| Compound | System | Method | Remark | Log10 of the reaction probability per collision from the gas (300 °C, if the layer doesn't block it) |
|---|---|---|---|---|
| the reaction cyclo[C(CCH)CHCHCHCHCH]* → cyclo[C(CCH)CCHCHCHCH]* + H* on Mo(110) precovered with 10.7 O per nm² | 1.12 nm² cell | harmonic transition-state theory on rev-vdW-DF2 | this method missed its lab check on clean surfaces' barriers; the layer has a lower arrangement that the search missed; the layer rearranges into a higher form than its reference, and a lower one may exist; any barrier to entering the layer is left out | 0.0 |